PW91 gives rhombohedral Al4 Ni1 Rh1 Ru2 in R-3m (uniaxially strained by -3% along [0001]) an electronic DOS in a window of about ±0.2 eV centered on the Fermi energy of 0.191 states/eV per atom, an E(ε) − E(0) of 11.91 meV per atom and a uniaxial stress σ (positive in tension) of -10.09 GPa.
GGA-PBE gives trigonal C3 Ge2 Pb1 in P3m1 an atomic volume of 15 Å³/atom.
GFN1-xTB (tight binding) gives B31 nickel monosilicide ((001) biaxial strain, ε∥ = -1.5%, ε⊥ = 0) (remark: doubtful: it relaxed to a cell whose proportions differ from the given one's by over 8%) an E(ε) − E(0) of 4.422 meV per atom and an avg. in-plane stress (+ = tension) of -3.467 GPa.
GGA-PBEsol gives rhombohedral sodium yttrium fluoride in R-3m a computed Eg^dir of 6.779 eV.
rev-vdW-DF2 predicts that tetragonal ordered Ge0.5Sn0.5O in P4mm (at the lattice parameters of CdSnO2) has a nearest-neighbor distance averaged over all atoms of 2.208 Å and a ⟨d⟩ from the Ge site to its 4 NNs of 2.184 Å.
PBE+D3(BJ) gives rhombohedral I1 Mg2 P1 in R3m a ΔHf of -0.7 eV/atom.
HSE predicts that Lu4Y2O9 in R3 has a computed band-gap energy of 5.8 eV.
PET-OMat-S (machine-learned potential) predicts that rhombohedral Bi1 Sb1 Y2 in R-3m has a polycrystalline shear modulus in the Voigt-Reuss-Hill approximation of 28.47 GPa, a Young's modulus (Voigt–Reuss–Hill average) of 72.38 GPa, a single-crystal elastic constant C11 of 88.63 GPa, a single-crystal elastic constant C12 of 28.66 GPa, a single-crystal elastic constant C13 of 40.82 GPa and a single-crystal elastic constant C33 of 76.45 GPa.
GGA-PBEsol gives B2AsSb in P-4m2 a compression modulus of 120 GPa.
LAK predicts that rhombohedral As3 C2 Zr5 in R-3m has an electronic DOS in a window of about ±0.2 eV centered on the Fermi energy of 0.285 states/eV per atom.
PBE+U predicts that Cr3ZnFe8O16 in P-4m2 has a unit-cell parameter a of 6.223 Å and a c-axis length of 8.164 Å.
r²SCAN predicts that Sc2YGa2N5 in R3m has an atomic volume of 11 Å³/atom.
PBE+D3(BJ) gives beta-antimony(III) telluride in C2/m (at 2 GPa) a computed band-gap energy of 0.0 eV. In experiments on Sb2Te3 (R-3m) at ambient pressure, the band gap is 0.3 eV (300 K).
r²SCAN gives tetragonal Ag1 Ba1 In2 Ir1 in I4mm (uniaxially strained by +1% along [110]) a unit-cell parameter a of 4.630 Å, a c-axis length of 11.88 Å, a crystallographic density Dx of 8.702 g/cc, a nearest-neighbor distance averaged over all atoms of 2.864 Å, a shortest Ba nearest-neighbour distance of 3.490 Å and a distance from barium to the furthest atom in its first coordination sphere of 3.857 Å.
revPBE gives tetragonal O4 Ru1 Sr1 Zn1 in I4mm an electronic DOS in a window of about ±0.2 eV centered on the Fermi energy of 0.494 states/eV per atom.
GGA-PBE gives orthorhombic O5 Sb1 Ta1 in Cmcm (remark: without LO-TO splitting) a top zone-centre optical mode of 941 cm^-1.
WC gives an ultrathin sheet of Ge1 O2 Sr1 (remark: doubtful: the pseudopotential, basis or grid may have caused an error) an electron affinity (EA) of 0.5 eV.
GGA-PBEsol gives Sr2AlBiO6 in Fm-3m (at 6 GPa) an atomic volume of 12 Å³/atom.
GGA-PBEsol predicts that antifluorite Rb2Se in Fm-3m has a Voigt-Reuss-Hill Poisson ratio ν_VRH of 0.304, a vL (polycrystal) of 2.749 km s⁻¹, a transverse sound velocity vt of the polycrystalline aggregate of 1.459 km s⁻¹ and a θD from the mean sound velocity of 140.0 K.
DFT-LDA predicts that rhombohedral Ni3 O6 Se1 in R3 (remark: not the ground state) has a magnetic moment per atom of 0.6 Bohr magnetons per atom.
GGA-PBEsol gives Ga3AsSb2 in Imm2 (+1.6% biaxial strain in the (001) plane) an E(ε) − E(0) of 3.423 meV per atom and an avg. in-plane stress (+ = tension) of 1.334 GPa.
PET-OMat-S (machine-learned potential) gives monoclinic Cu1 Mn1 Te7 V2 in C2 (remark: doubtful: it relaxed to a cell whose proportions differ from the given one's by over 8%) a ΔHf of 0.0 eV/atom.
r²SCAN predicts that hexagonal C2 Hf1 N2 Nb3 in P-6m2 has a ΔHf of -1.1 eV/atom.
GGA-PBEsol predicts that tetragonal Co1 Cu1 La2 Sb4 in P-4m2 (biaxial ε∥ = -1.5%, (001) plane) has a strain along the (001) plane normal of 1.953 %.